DFT results

crystal; symmetry; system; method; remark; result
C-type yttria; -; (Ge_Y + Zr_Y) complex, charge 0, on the Y site with 6 O at 2.28 Å and the Y site with 6 O at 2.25 to 2.33 Å, atom: Zr with 6 O at 2.00 to 2.30 Å, part of the defect; r2SCAN ΔSCF; such values missed their lab check, which had only other elements; "Zr 3d core-level shift with respect to Zr_Y in the +1 charge state -0.71 eV; initial-state contribution to the Zr 3d core-level shift relative to substitutional Zr on the Y site in charge state +1 -0.66 eV; Zr 3d XPS shift due to final-state effects (referenced to zirconium substituting for yttrium in the +1 charge state) -0.05 eV"
monoclinic HfO2; P21/c; Nb on Hf's site next to Zr on Hf's site, charge +1, atom: Zr with 7 O at 2.04 to 2.25 Å, part of the defect; PBEsol ΔSCF on r2SCAN geometries; such values missed their lab check, which had only other elements; Zr 3d core-level shift with respect to Zr_Hf in the 0 charge state 0.24 eV
baddeleyite (zirconium dioxide); -; (La_Zr + N_O) complex, charge 0, on the O site with 4 Zr at 2.15 to 2.27 Å, atom: Zr with 6 O at 2.02 to 2.35 Å and 1 N at 2.11 Å, 2.1 Å from the defect; HSE06 ΔSCF on r2SCAN geometries; such values missed their lab check, which had only other elements; change in zirconium 3d binding energy from its perfect-crystal value -0.37 eV
c-indium(III) oxide; -; (Al_In + Zr_In) complex, charge +1, on the In site with 6 O at 2.18 Å and the In site with 6 O at 2.13 to 2.23 Å, atom: Zr with 6 O at 2.07 to 2.21 Å, part of the defect; r2SCAN ΔSCF; such values missed their lab check, which had only other elements; "Zr 3d core-level shift with respect to Zr_In in the +1 charge state -0.02 eV; initial-state contribution to the Zr 3d core-level shift relative to substitutional Zr on the In site in charge state +1 0.00 eV; Zr 3d XPS shift due to final-state effects (referenced to zirconium substituting for indium in the +1 charge state) -0.02 eV"
hexagonal lanthana; P-3m1; (N_O + Zr_La) complex, charge 0, on the O site with 4 La at 2.37 to 2.45 Å, atom: Zr with 1 N at 1.97 Å and 3 O at 2.05 Å, part of the defect; r2SCAN ΔSCF; such values missed their lab check, which had only other elements; "Zr 3d core-level shift with respect to Zr_La in the +1 charge state -0.89 eV; initial-state contribution to the Zr 3d core-level shift relative to substitutional Zr on the La site in charge state +1 -0.81 eV; Zr 3d XPS shift due to final-state effects (referenced to zirconium substituting for lanthanum in the +1 charge state) -0.08 eV"
amorphous Hf0.5Zr0.5O2 on an amorphous SiO2 substrate; -; "Zr atom (bonded to 6 O at 1.92 to 2.25 Å; 2.2 Å from the defect's centre; 4.7 Å into the amorphous Hf0.5Zr0.5O2 from the other interface) at an O vacancy (charge +2; 5.6 Å into the amorphous Hf0.5Zr0.5O2 from the interface) in a stack"; r2SCAN ΔSCF on HSE06 geometries; "atoms' shifts narrowly missed their lab check; one small model of the interface; includes a wider rearrangement of the stack"; Zr 3d XPS peak shift toward higher binding energy from the average position inside the amorphous Hf0.5Zr0.5O2 before the defect is introduced 0.25 eV
amorphous ZrO2 on an amorphous SiO2 substrate; -; "Zr atom (bonded to 6 O at 1.95 to 2.46 Å and 1 H at 1.98 Å; bonded to the added H; 1.4 Å into the amorphous ZrO2 from the interface) at interstitial H (charge -1; 3.1 Å into the amorphous ZrO2 from the interface) in a stack"; r2SCAN ΔSCF on HSE06 geometries; "atoms' shifts narrowly missed their lab check; one small model of the interface"; change in the same atom's Zr 3d binding energy on introducing the defect -0.58 eV
monoclinic ZrO2(010) sandwiched between TiN(001) electrodes; -; "Zr atom (bonded to 4 O at 1.92 to 2.10 Å, 1 Cl at 2.61 Å and 1 N at 2.87 Å; bonded to the added Cl; 2.8 Å into the monoclinic ZrO2(010) from the electrode's outer plane) at Cl on O's site (2.3 Å into the monoclinic ZrO2(010) from the electrode's outer plane) in a stack"; LAK ΔSCF on r2SCAN geometries; "atoms' shifts narrowly missed their lab check; one small model of the interface; the stack has a lower, rebuilt form; includes a wider rearrangement of the stack; the stack's own moments are left out; without the defect, a final state screened by an electron from the metal, up to 1 eV under the poorly screened one; a final state screened by an electron from the metal, up to 1 eV under the poorly screened one"; change in the same atom's Zr 3d binding energy on introducing the defect 0.33 eV